crystal	method	remark	result
TiO2(112) (I41/amd)/As2Te3(001)	r2SCAN+rVV10 with HSE06 band edges	-	valence band offset ΔEv (positive if lower in As2Te3) -3.32 eV; conduction band offset ΔEc (positive if lower in As2Te3) -0.39 eV
HfSiO4(100)/K2PdCl6(111)	r2SCAN+rVV10 with HSE06 band edges	-	valence band offset ΔEv (positive if lower in K2PdCl6) -0.24 eV; conduction band offset ΔEc (positive if lower in K2PdCl6) 4.92 eV
CdZnTe2(100) [zincblende (110)]/cubic CdSe(110)	r2SCAN+rVV10	not checked against measurements	valence band offset ΔEv (positive if lower in CdSe) 0.74 eV; conduction band offset ΔEc (positive if lower in CdSe) 0.94 eV
P63/mmc Hf(0001) on Ia-3 Dy2O3(110)	r2SCAN+rVV10	-	shortest distance across the interface 2.03 angstrom; interface dipole potential 3.10 eV